Simulation summary

Formula & System & Method & Remark & Energy of the final state relative to the neutral dangling bond alone and NH3 in the gas [eV] \\
\hline
Ge dangling bond backed by two Si and one Ge near the interface of SiO$_2$ on relaxed Si$_{0.25}$Ge$_{0.75}$(001) & 1.4 Å into the Si0.25Ge0.75 from interface 1, total charge 0, reaction: Ge• + NH3 → Ge-NH2 + H & RPBE & one path at one site in one model; the released atom ends up bonded, not free; an end point may not be fully relaxed; the products have a lower arrangement; not checked against measurements & 1.84 \\